Computed values

We ran ωB97X-D3(BJ) on gaseous TeO2(OH) (name: hydroxodioxotellurium) and found that its maximum Hirshfeld spin population on a single terminal O atom bonded to the central Te is 0.90 and its Hirshfeld spin on the coordinated OH group is 0.00.